Computed values

SnTi2S6 (C2/m, No. 12), same cell size and shape as SnTi2Se6 by rVV10 => lowest optical-branch frequency at the BZ center (negative for an imaginary mode) -34.67 1/cm
Pt2Al (I4/mmm) by PBEsol => lowest optical-branch frequency at the BZ center (negative for an imaginary mode) 72.65 1/cm, ab-plane electron-phonon resistivity at 300 K 4.329 μΩ-cm, c-axis ρe-ph at 300 K 6.425 μΩ-cm, EPC constant λ 0.250, average distance an electron travels between collisions at 300 K 19.47 nm
chalcopyrite magnesium silicon arsenide by PBEsol => lowest optical-branch frequency at the BZ center (negative for an imaginary mode) 71.01 1/cm, κl,avg (300 K) 11.68 W/(m K), 300 K lattice thermal conductivity (LTC) transverse to the c axis 11.94 W/(m K), lattice thermal conductivity in the c direction at 300 K 11.17 W/(m K), Tr(κL)/3 at 300 K with zero isotopic mass variance 11.80 W/(m K)
Cs2Na2HgP2 (R-3m, No. 166) by PET-OMat-S+D3(BJ) (machine-learned potential) => lowest optical-branch frequency at the BZ center (negative for an imaginary mode) 32.57 1/cm
ordered Ca2NCl0.5I0.5 (P-6m2, No. 187), at 8 GPa by r2SCAN => lowest optical-branch frequency at the BZ center (negative for an imaginary mode) 82.26 1/cm
delafossite ScCuO2 (R-3m, No. 166), biaxial ε∥ = +1%, (11-20) plane by PBEsol => lowest optical-branch frequency at the BZ center (negative for an imaginary mode) 135.0 1/cm
Mn2RhB2 (Cmmm, No. 65), [010]–[001] shear strain: +3% by r2SCAN => lowest optical-branch frequency at the BZ center (negative for an imaginary mode) 195.7 1/cm
Sr3Sc2Li2O5Se2 (I4/mmm, No. 139) by PBEsol => lowest optical-branch frequency at the BZ center (negative for an imaginary mode) -37.25 1/cm, mean clamped-ion dielectric constant 4.824, orientationally averaged refractive index in the long-wavelength limit 2.196, Δn (ne − no) 0.002
VMo3 (Fm-3m, No. 225) by PET-OMat-S (machine-learned potential) => lowest optical-branch frequency at the BZ center (negative for an imaginary mode) 214.9 1/cm
Ca2ZnO2ClBr (I4mm, No. 107), same cell size and shape as Sr2ZnO2ClBr by GAM => lowest optical-branch frequency at the BZ center (negative for an imaginary mode) 33.49 1/cm, mean clamped-ion dielectric constant 3.559, orientationally averaged refractive index in the long-wavelength limit 1.887, Δn (ne − no) -0.057
KLi2As (R-3m, No. 166) by PET-OMAD-S+D3(BJ) (machine-learned potential) => lowest optical-branch frequency at the BZ center (negative for an imaginary mode) 88.86 1/cm, κl,avg (300 K) 3.404 W/(m K), 300 K lattice thermal conductivity (LTC) transverse to the c axis 4.438 W/(m K), lattice thermal conductivity in the c direction at 300 K 1.335 W/(m K), Tr(κL)/3 at 300 K with zero isotopic mass variance 3.462 W/(m K)
NbMo5 (P4/mmm, No. 123) by PET-MAD-S 1.6 (machine-learned potential) => lowest optical-branch frequency at the BZ center (negative for an imaginary mode) 91.34 1/cm